Simulation summary

compound  symmetry  case  theory  remark  ⁸⁷Sr QCC (eQV_zz/h) [MHz]  quadrupolar asymmetry parameter η$_{Q}$  spin-up minus spin-down electron count in the atom's Voronoi cell [electrons]  local s-channel spin population (PAW-sphere projection) [electrons]  integrated d spin density inside the atomic PAW sphere [electrons]
tetragonal SrTiO3  I4/mcm  F on O's site next to Mg on Ti's site, charge 0, spin 1/2, on the O site with 4 Sr and 2 Ti at a mean 2.49 Å, about C1 symmetry, nucleus: Sr with 11 O at 2.61 to 2.92 Å and 1 F at 2.97 Å, 2.72 Å from the atom with the most spin  hybrid DFT (HSE06)  this charge is never the stable one; some of the distortion may be the host's own  -12.7  0.55  -0.002  -0.002  -0.001